[DFT (r2SCAN)] Al2Si2Sr(11-20) surface [P-3m1], 12.5 Å thick: computed bandgap = 0.27 eV
[HSEsol] HfS2SeTeZr, ultrathin sheet (remark: doubtful: the step to a band edge, which was taken from another method's bands, may not hold here): computed bandgap = 0.00 eV